Simulation summary

ZrTi4Fe5 in P4/mmm, (110) surface, 8.4 Å film / PBEsol / surface energy: 2.61 J/m2
AgCuAl₂Se₄ in I4̄2m, (100) surface, 11.2 Å thin film / MS0 (remark: doubtful: it includes the strain energy of another functional's geometry) / surface energy: 0.94 J/m2
Mg4Au3Cu in R-3m, (11-20) surface, 9.1 Å film / r2SCAN / surface energy: 0.95 J/m2
BaLaTe₂ in R3̄m, (112̄0) surface, 11.6 Å thin film / rMS-RPBEl (remark: doubtful: it includes the strain energy of another functional's geometry) / surface energy: 0.50 J/m2
Ru₃Co₂Ni in P3m1, (112̄0) surface, 7.9 Å thin film / r2SCAN (remark: doubtful) / surface energy: 2.77 J/m2
MgAg2Cu in Fm-3m, (110) surface, 4.4 Å film / r2SCAN / surface energy: 0.99 J/m2
Zr₄Ta₂C₅ in C2/m, (110) surface, 9.3 Å thin film / MACE-MPA-0 (machine-learned potential) / surface energy: 2.52 J/m2
MgNiSn₂ in Cmmm, (100) surface, 11.5 Å thin film / r²SCAN+rVV10 (remark: doubtful: it includes the strain energy of another functional's geometry) / surface energy: 1.01 J/m2
ordered Cd₀.₈Zn₀.₂Se₀.₂Te₀.₈ in Cm, (010) surface, 6.7 Å thin film / r2SCAN / surface energy: 0.30 J/m2
Y₂RhZn₆ in P3̄m1, (112̄0) surface, 11.1 Å thin film / HSE12s (remark: doubtful: it includes the strain energy of another functional's geometry) / surface energy: 1.18 J/m2
SrMg₂F₆ in P3̄1m, (112̄0) surface, 10.5 Å thin film / r2SCAN (remark: doubtful: it includes the strain energy of another functional's geometry) / surface energy: 0.79 J/m2
ordered Mg₀.₄Cd₀.₆S in I4̄m2, (100) surface, 4.1 Å thin film / WC / surface energy: 0.48 J/m2
TiAl in I4₁/amd, (001) surface, 10.9 Å thin film / PET-MAD-S 1.6 (machine-learned potential) / surface energy: 1.68 J/m2
chalcopyrite CuGaSe2 in I-42d, (110) surface, 4.0 Å film / rSCAN (remark: doubtful: it includes the strain energy of another functional's geometry) / surface energy: 0.35 J/m2
VPd₂NiGe₂ in P2₁/m, (100) surface, 6.2 Å thin film / HSE06 (remark: doubtful: it includes the strain energy of another functional's geometry) / surface energy: 0.96 J/m2
Ni₃Fe in P6₃/mmc, (0001) surface, 6.0 Å thin film / SCAN+rVV10 (remark: doubtful: it includes the strain energy of another functional's geometry) / surface energy: 2.45 J/m2
Rb₂PdH₄ in I4/mmm, (100) surface, 12.0 Å thin film / HSE06 / surface energy: 0.21 J/m2
alpha-Cu₃V₂O₈, (001) surface, 18.2 Å thin film / r2SCAN / surface energy: 0.60 J/m2
Ta4WMn5 in P4/mmm, (101) surface, 11.8 Å film / PBEsol / surface energy: 3.66 J/m2
RuAsSe in P2₁, (001) surface, 8.5 Å thin film / PBEsol / surface energy: 1.09 J/m2
CaMg₅La₄ in P4/mmm, (110) surface, 11.1 Å thin film / PBEsol / surface energy: 0.83 J/m2
Cs3GaF6 in R-3, (11-20) surface, 6.7 Å film / r2SCAN / surface energy: 0.24 J/m2
ordered Mg₀.₅Hg₀.₅S in Pna2₁, (100) surface, 14.2 Å thin film / optB86b-vdW (remark: doubtful: it includes the strain energy of another functional's geometry) / surface energy: 0.50 J/m2
Ir3Ni in I4/mmm, (100) surface, 9.4 Å film / LDA (remark: doubtful: it includes the strain energy of another functional's geometry) / surface energy: 3.66 J/m2
ordered SrSe₀.₈Te₀.₂ in I4/m, (100) surface, 14.9 Å thin film / PET-OMAD-S+D3(BJ) (machine-learned potential) / surface energy: 0.81 J/m2
InTeS₂ in R3̄m, (112̄0) surface, 3.8 Å thin film / r2SCAN / surface energy: 0.22 J/m2
CaHOAt in C2/m, (010) surface, 8.3 Å thin film / r2SCAN / surface energy: 0.33 J/m2
Ba₄SnP in P4/mmm, (101) surface, 13.7 Å thin film / PBEsol / surface energy: 0.36 J/m2
AuPd₂InSn₂ in P3̄m1, (112̄0) surface, 6.8 Å thin film / PBEsol / surface energy: 0.72 J/m2
CaSc4Zn5 in P4/mmm, (101) surface, 9.9 Å film / PBEsol / surface energy: 1.50 J/m2
Ru in R3̄m, (112̄0) surface, 5.4 Å thin film / PBEsol / surface energy: 3.61 J/m2
L21 MnRh₂Al, (110) surface, 8.4 Å thin film / r²SCAN+rVV10 / surface energy: 2.45 J/m2